{"formula": "K2CdGeSeS3", "sg": "Cm", "xc": "DFT-LDA", "remark": "doubtful: it includes the strain energy of another functional's geometry", "mixing enthalpy with respect to I-42m K2CdGeSe4 and I-42m K2CdGeS4 [meV atom⁻¹]": 4.201}